Calculations on the etch step (*Si)2(*SiH)SiF + HF(g) + HF(g) → (*Si)(*SiH)SiF2 + *SiH + HF(g) (HF breaking the Si-Si back bond, with a second HF as the proton's relay) on (2×1) Si(100) with H on every dimer atom, one each (1.18 nm² surface cell) with transition-state theory on HSE06-D3(BJ)//r2SCAN+rVV10 (remark: r2SCAN+rVV10 missed its lab check on barriers) yield a log10 of the unimolecular rate constant in s⁻¹ at 25 °C, adsorbed state to transition state of -11.9, a log10 of the unimolecular rate constant in s⁻¹ at 250 °C, adsorbed state to transition state of -1.6 and a log10 of the unimolecular rate constant in s⁻¹ at 600 °C, adsorbed state to transition state of 3.9.